First-principles data

A vacancy of Al next to interstitial H in α-Al2O3 in R-3c (charge -1, spin 1/2, about C1 symmetry, nucleus: Al with 6 O at 1.75 to 2.08 Å, 1.94 Å from the atom with the most spin) was studied in HSE06 hybrid DFT (remark: the isotropic part lacks core polarization), where its isotropic hyperfine parameter a for ²⁷Al equals -15.1 MHz and its axial hyperfine coupling constant b of ²⁷Al with A∥ = a + 2b equals 1.20 MHz.